Calculated properties

* reaction of aqueous OH⁻ with Si(SiH3)3-F (a cluster model of Si after halogen etching) that breaks the Si-F bond, 6 extra explicit H2O, [etchant] = 1 M, associative pathway: ωB97M-V/SMD//B3LYP-D4 (remark: this method missed its lab check; rough, as its top isn't a saddle) gas-phase electronic contribution to the activation free energy at 25 °C -77.1 kJ/mol, continuum solvation contribution to the Gibbs energy of activation at 25 °C 36.7 kJ/mol, zero-point correction to the Gibbs free energy barrier at 25 °C 8.9 kJ/mol, thermal correction to ΔH‡ at 25 °C (ZPE not included) 1.8 kJ/mol, -TΔS term in the Gibbs free energy barrier at 25 °C 50.2 kJ/mol
* the aqueous cleavage of the Si-H bond of Si(GeH3)2F-H (a cluster model of SiGe) by OH⁻, 3 further explicit waters, etchant at 1 mol/L, associative path: ωB97M-V/SMD//B3LYP-D4 (remark: this method missed its lab check) gas-phase electronic contribution to the activation free energy at 25 °C 78.9 kJ/mol, continuum solvation contribution to the Gibbs energy of activation at 25 °C -2.0 kJ/mol, zero-point correction to the Gibbs free energy barrier at 25 °C -14.5 kJ/mol, thermal correction to ΔH‡ at 25 °C (ZPE not included) -2.2 kJ/mol, -TΔS term in the Gibbs free energy barrier at 25 °C 2.8 kJ/mol
* aqueous cleavage of the Si-O bond of Si(OH)3-OSi(OH)3 (a cluster model of SiO2) by water (helped by NH4⁺), 3 extra explicit H2O, [etchant] = 1 M, associative pathway: ωB97M-V/SMD//B3LYP-D4 (remark: this method missed its lab check) gas-phase electronic contribution to the activation free energy at 25 °C -40.8 kJ/mol, continuum solvation contribution to the Gibbs energy of activation at 25 °C 48.3 kJ/mol, zero-point correction to the Gibbs free energy barrier at 25 °C 10.5 kJ/mol, thermal correction to ΔH‡ at 25 °C (ZPE not included) -9.0 kJ/mol, -TΔS term in the Gibbs free energy barrier at 25 °C 74.8 kJ/mol
* the aqueous cleavage of the Si-Ge bond of SiH2(OH)-Ge(GeH3)3 (a cluster model of SiGe) by water, 3 further explicit waters, in pure water, direct path with no adduct: ωB97M-V/SMD//B3LYP-D4 (remark: this method missed its lab check; ωB97M-V's barriers for Ge and SiGe are far above those from measured etch rates) gas-phase electronic contribution to the activation free energy at 25 °C 87.6 kJ/mol, continuum solvation contribution to the Gibbs energy of activation at 25 °C -60.0 kJ/mol, zero-point correction to the Gibbs free energy barrier at 25 °C -3.4 kJ/mol, thermal correction to ΔH‡ at 25 °C (ZPE not included) 0.1 kJ/mol, -TΔS term in the Gibbs free energy barrier at 25 °C 41.7 kJ/mol
* the aqueous cleavage of the Si-O bond of Si(OH)3-OHf(OH)3 (a cluster model of a silicate of Hf) by HF, 3 further explicit waters, etchant at 1 mol/L, associative path: ωB97M-V/SMD//B3LYP-D4 (remark: this method missed its lab check; the metal has fewer neighbors than in many solids, so may react far more easily than its film; the metal may hold too few waters; forms with a further bridge, which can be much lower, were left out) gas-phase electronic contribution to the activation free energy at 25 °C -9.0 kJ/mol, continuum solvation contribution to the Gibbs energy of activation at 25 °C 69.0 kJ/mol, zero-point correction to the Gibbs free energy barrier at 25 °C -4.9 kJ/mol, thermal correction to ΔH‡ at 25 °C (ZPE not included) -7.1 kJ/mol, -TΔS term in the Gibbs free energy barrier at 25 °C 15.6 kJ/mol
* Si–N bond rupture upon HF attack on the silicon nitride model compound Si(NH2)(OH)2-NHSiH3 in aqueous media, 3 extra explicit H2O, [etchant] = 1 M, associative pathway: ωB97M-V/SMD//B3LYP-D4 (remark: this method missed its lab check; probably overstates the barrier, as another protonated group would leave first; ωB97M-V's Si-N barriers are far below those from measured etch rates) gas-phase electronic contribution to the activation free energy at 25 °C 49.4 kJ/mol, continuum solvation contribution to the Gibbs energy of activation at 25 °C 6.0 kJ/mol, zero-point correction to the Gibbs free energy barrier at 25 °C -0.2 kJ/mol, thermal correction to ΔH‡ at 25 °C (ZPE not included) -4.4 kJ/mol, -TΔS term in the Gibbs free energy barrier at 25 °C 10.6 kJ/mol
* water attack on the SiN_x model cluster Si(NH2)(OH)2-NHSiH3 in the aqueous phase with rupture of the Si–N bond, 3 additional explicit water molecules, pure water, associative mechanism: ωB97M-V/SMD//B3LYP-D4 (remark: this method missed its lab check; ωB97M-V's Si-N barriers are far below those from measured etch rates) gas-phase electronic contribution to the activation free energy at 25 °C 54.7 kJ/mol, continuum solvation contribution to the Gibbs energy of activation at 25 °C -41.4 kJ/mol, zero-point correction to the Gibbs free energy barrier at 25 °C -1.2 kJ/mol, thermal correction to ΔH‡ at 25 °C (ZPE not included) -1.6 kJ/mol, -TΔS term in the Gibbs free energy barrier at 25 °C 43.3 kJ/mol
* the aqueous cleavage of the Si-N bond of Si(OH)2-NH in the ring Si(OH)2NH(SiH2NH)3 (a cluster model of silicon nitride) by HF with H3O⁺, 3 further explicit waters, etchant at 1 mol/L, its parts already together, associative path: ωB97M-V/SMD//B3LYP-D4 (remark: this method missed its lab check; ωB97M-V's Si-N barriers are far below those from measured etch rates) gas-phase electronic contribution to the activation free energy at 25 °C -117.0 kJ/mol, continuum solvation contribution to the Gibbs energy of activation at 25 °C 63.4 kJ/mol, zero-point correction to the Gibbs free energy barrier at 25 °C 20.7 kJ/mol, thermal correction to ΔH‡ at 25 °C (ZPE not included) -3.5 kJ/mol, -TΔS term in the Gibbs free energy barrier at 25 °C 63.9 kJ/mol
* F⁻-mediated splitting of GeF3-OGe(OH)3 (GeO2 model cluster) at its Ge–O bond under aqueous conditions, 3 extra explicit H2O, [etchant] = 1 M, associative pathway: ωB97M-V/SMD//B3LYP-D4 (remark: this method missed its lab check) gas-phase electronic contribution to the activation free energy at 25 °C -19.0 kJ/mol, continuum solvation contribution to the Gibbs energy of activation at 25 °C 55.9 kJ/mol, zero-point correction to the Gibbs free energy barrier at 25 °C -1.6 kJ/mol, thermal correction to ΔH‡ at 25 °C (ZPE not included) -1.1 kJ/mol, -TΔS term in the Gibbs free energy barrier at 25 °C 2.3 kJ/mol
* Si-O bond breaking by OH⁻(aq) in SiO2 modeled as a Si(OH)3-OSi(OH)3 cluster, no further explicit waters, etchant at 1 mol/L, associative path: ωB97M-V/SMD//B3LYP-D4 (remark: this method missed its lab check; with so few waters the separated reactants lie too high, so the etchant seems too reactive) gas-phase electronic contribution to the activation free energy at 25 °C 39.8 kJ/mol, continuum solvation contribution to the Gibbs energy of activation at 25 °C 2.4 kJ/mol, zero-point correction to the Gibbs free energy barrier at 25 °C -5.8 kJ/mol, thermal correction to ΔH‡ at 25 °C (ZPE not included) -2.1 kJ/mol, -TΔS term in the Gibbs free energy barrier at 25 °C 4.3 kJ/mol
* the aqueous cleavage of the Ge-O bond of Ge(OH)3-OH by HF with H3O⁺, 3 further explicit waters, etchant at 1 mol/L, its parts already together, associative path: ωB97M-V/SMD//B3LYP-D4 (remark: this method missed its lab check) gas-phase electronic contribution to the activation free energy at 25 °C -90.3 kJ/mol, continuum solvation contribution to the Gibbs energy of activation at 25 °C 52.3 kJ/mol, zero-point correction to the Gibbs free energy barrier at 25 °C 15.6 kJ/mol, thermal correction to ΔH‡ at 25 °C (ZPE not included) -4.5 kJ/mol, -TΔS term in the Gibbs free energy barrier at 25 °C 63.2 kJ/mol
* Si-O bond breaking by HF (aqueous, SiO_xN_y cluster model Si(OSiH3)2(NH2)-OSiH3), 3 extra explicit H2O, [etchant] = 1 M, associative pathway: ωB97M-V/SMD//B3LYP-D4 (remark: this method missed its lab check; probably overstates the barrier, as another protonated group would leave first) gas-phase electronic contribution to the activation free energy at 25 °C 34.4 kJ/mol, continuum solvation contribution to the Gibbs energy of activation at 25 °C 12.4 kJ/mol, zero-point correction to the Gibbs free energy barrier at 25 °C -10.7 kJ/mol, thermal correction to ΔH‡ at 25 °C (ZPE not included) -7.7 kJ/mol, -TΔS term in the Gibbs free energy barrier at 25 °C 17.9 kJ/mol
* aqueous oxidation of the Si-H bond of SiH(SiH3)2-H (a cluster model of silicon) by H2O2 with F⁻, stepwise oxidation by 1 molar preassociated etchant with 3 added explicit waters: ωB97M-V/SMD//B3LYP-D4 (remark: this method missed its lab check) gas-phase electronic contribution to the activation free energy at 25 °C 45.9 kJ/mol, continuum solvation contribution to the Gibbs energy of activation at 25 °C 42.1 kJ/mol, zero-point correction to the Gibbs free energy barrier at 25 °C -6.2 kJ/mol, thermal correction to ΔH‡ at 25 °C (ZPE not included) 4.1 kJ/mol, -TΔS term in the Gibbs free energy barrier at 25 °C 39.6 kJ/mol
* Si–Si bond scission by OH⁻ in water for the silicon model cluster SiH2(OH)–Si(OH)3, 3 extra explicit H2O, [etchant] = 1 M, associative pathway: ωB97M-V/SMD//B3LYP-D4 (remark: this method missed its lab check) gas-phase electronic contribution to the activation free energy at 25 °C 42.5 kJ/mol, continuum solvation contribution to the Gibbs energy of activation at 25 °C 12.9 kJ/mol, zero-point correction to the Gibbs free energy barrier at 25 °C -4.0 kJ/mol, thermal correction to ΔH‡ at 25 °C (ZPE not included) 1.6 kJ/mol, -TΔS term in the Gibbs free energy barrier at 25 °C -6.9 kJ/mol
* aqueous cleavage of the Si-Si bond of Si(SiH3)(NH2)(OH)-SiH3 (a cluster model of silicon with nitrogen) by water, 3 additional explicit water molecules, pure water, associative mechanism: ωB97M-V/SMD//B3LYP-D4 (remark: this method missed its lab check) gas-phase electronic contribution to the activation free energy at 25 °C 53.3 kJ/mol, continuum solvation contribution to the Gibbs energy of activation at 25 °C -34.2 kJ/mol, zero-point correction to the Gibbs free energy barrier at 25 °C 5.8 kJ/mol, thermal correction to ΔH‡ at 25 °C (ZPE not included) -4.0 kJ/mol, -TΔS term in the Gibbs free energy barrier at 25 °C 51.8 kJ/mol
* aqueous-phase Si-H cleavage reaction between HF and the Si(GeH3)2(SiH3)-H cluster representing SiGe, 3 extra explicit H2O, [etchant] = 1 M, associative pathway: ωB97M-V/SMD//B3LYP-D4 (remark: this method missed its lab check) gas-phase electronic contribution to the activation free energy at 25 °C 82.5 kJ/mol, continuum solvation contribution to the Gibbs energy of activation at 25 °C -32.6 kJ/mol, zero-point correction to the Gibbs free energy barrier at 25 °C -7.7 kJ/mol, thermal correction to ΔH‡ at 25 °C (ZPE not included) 3.3 kJ/mol, -TΔS term in the Gibbs free energy barrier at 25 °C 44.1 kJ/mol
* aqueous-phase oxidation of SiHF2-H at the Si-H bond by the HO2⁻ anion, 3 extra explicit H2O, [etchant] = 1 M, multistep oxidation pathway: ωB97M-V/SMD//B3LYP-D4 (remark: this method missed its lab check; probably too high, as this functional overestimates saddles with a long O-O bond) gas-phase electronic contribution to the activation free energy at 25 °C 79.8 kJ/mol, continuum solvation contribution to the Gibbs energy of activation at 25 °C 12.8 kJ/mol, zero-point correction to the Gibbs free energy barrier at 25 °C -12.1 kJ/mol, thermal correction to ΔH‡ at 25 °C (ZPE not included) 0.6 kJ/mol, -TΔS term in the Gibbs free energy barrier at 25 °C 1.1 kJ/mol
* Si-Si bond breaking by HF in the presence of H3O⁺ in water for silicon modeled as a Si(SiH3)2(OH)-SiH3 cluster, reactants plus 3 explicit H2O, preformed etchant complex conc. 1 M, associative mechanism: ωB97M-V/SMD//B3LYP-D4 (remark: this method missed its lab check) gas-phase electronic contribution to the activation free energy at 25 °C 143.3 kJ/mol, continuum solvation contribution to the Gibbs energy of activation at 25 °C -92.3 kJ/mol, zero-point correction to the Gibbs free energy barrier at 25 °C 13.6 kJ/mol, thermal correction to ΔH‡ at 25 °C (ZPE not included) -0.6 kJ/mol, -TΔS term in the Gibbs free energy barrier at 25 °C 55.0 kJ/mol
* Si–O bond cleavage in Si(OSiH3)2F-OSiH3 (a cluster model of SiO2) by HF in aqueous solution, 3 extra explicit H2O, [etchant] = 1 M, associative pathway: ωB97M-V/SMD//B3LYP-D4 (remark: this method missed its lab check) gas-phase electronic contribution to the activation free energy at 25 °C -11.6 kJ/mol, continuum solvation contribution to the Gibbs energy of activation at 25 °C -5.4 kJ/mol, zero-point correction to the Gibbs free energy barrier at 25 °C 6.3 kJ/mol, thermal correction to ΔH‡ at 25 °C (ZPE not included) 2.2 kJ/mol, -TΔS term in the Gibbs free energy barrier at 25 °C 50.6 kJ/mol
* the aqueous cleavage of the Sn-O bond of Sn(OH)3-OSn(OH)3 (a cluster model of SnO2) by H3PO4, 3 further explicit waters, etchant at 1 mol/L, a path on which the metal first binds the new group: ωB97M-V/SMD//B3LYP-D4 (remark: this method missed its lab check; rough, as its top isn't a saddle; the metal has fewer neighbors than in many solids, so may react far more easily than its film; the metal may hold too few waters; ωB97M-V's barriers on metals are below measured ones; forms with a further bridge, which can be much lower, were left out) gas-phase electronic contribution to the activation free energy at 25 °C 64.9 kJ/mol, continuum solvation contribution to the Gibbs energy of activation at 25 °C -17.6 kJ/mol, zero-point correction to the Gibbs free energy barrier at 25 °C -0.5 kJ/mol, thermal correction to ΔH‡ at 25 °C (ZPE not included) -2.5 kJ/mol, -TΔS term in the Gibbs free energy barrier at 25 °C 4.8 kJ/mol
* Si–N bond rupture upon H3PO4 attack on the silicon nitride model compound Si(NH2)2F-NHSiH3 in aqueous media, 4 extra explicit H2O, [etchant] = 1 M, associative pathway: ωB97M-V/SMD//B3LYP-D4 (remark: this method missed its lab check; probably overstates the barrier, as another protonated group would leave first; ωB97M-V's Si-N barriers are far below those from measured etch rates) gas-phase electronic contribution to the activation free energy at 25 °C 58.9 kJ/mol, continuum solvation contribution to the Gibbs energy of activation at 25 °C -18.0 kJ/mol, zero-point correction to the Gibbs free energy barrier at 25 °C -4.0 kJ/mol, thermal correction to ΔH‡ at 25 °C (ZPE not included) 1.0 kJ/mol, -TΔS term in the Gibbs free energy barrier at 25 °C -3.3 kJ/mol
* the aqueous oxidation of the Si-C bond of Si(OH)3-CH2SiH3 (a cluster model of SiC or SiCO) by H2SO5, 3 further explicit waters, etchant at 1 mol/L, its parts already together, multistep oxidation: ωB97M-V/SMD//B3LYP-D4 (remark: this method missed its lab check; probably too high, as this functional overestimates saddles with a long O-O bond) gas-phase electronic contribution to the activation free energy at 25 °C 22.0 kJ/mol, continuum solvation contribution to the Gibbs energy of activation at 25 °C 63.9 kJ/mol, zero-point correction to the Gibbs free energy barrier at 25 °C 6.3 kJ/mol, thermal correction to ΔH‡ at 25 °C (ZPE not included) -1.7 kJ/mol, -TΔS term in the Gibbs free energy barrier at 25 °C 58.1 kJ/mol
* aqueous cleavage of the Si-Si bond of SiH-Si at a corner of a ten-atom cage cut from silicon and capped with H, as on a (111) face (a cluster model of silicon) by HF, 3 extra explicit H2O, [etchant] = 1 M, associative pathway: ωB97M-V/SMD//B3LYP-D4 (remark: this method missed its lab check) gas-phase electronic contribution to the activation free energy at 25 °C 127.8 kJ/mol, continuum solvation contribution to the Gibbs energy of activation at 25 °C -48.2 kJ/mol, zero-point correction to the Gibbs free energy barrier at 25 °C -2.7 kJ/mol, thermal correction to ΔH‡ at 25 °C (ZPE not included) 4.2 kJ/mol, -TΔS term in the Gibbs free energy barrier at 25 °C 43.4 kJ/mol
* silicon nitride wet-etch step in which aqueous H3O⁺ breaks the Si-N bond of the model cluster Si(OH)3-NH2 by acid hydrolysis, 3 extra explicit H2O, [etchant] = 1 M, associative pathway: ωB97M-V/SMD//B3LYP-D4 (remark: this method missed its lab check; ωB97M-V's Si-N barriers are far below those from measured etch rates) gas-phase electronic contribution to the activation free energy at 25 °C 29.0 kJ/mol, continuum solvation contribution to the Gibbs energy of activation at 25 °C 4.8 kJ/mol, zero-point correction to the Gibbs free energy barrier at 25 °C -6.4 kJ/mol, thermal correction to ΔH‡ at 25 °C (ZPE not included) -2.2 kJ/mol, -TΔS term in the Gibbs free energy barrier at 25 °C 3.7 kJ/mol